When PtPd3Bi8(0001) surface (No. 148) (7.8 Å thick layer) is calculated with r²SCAN, the specific surface energy is 0.7 J/m^2. We ran GGA-PBEsol on ordered Ba0.8Sr0.2Au (No. 123) and found that its enthalpy of formation is -0.7 eV per atom.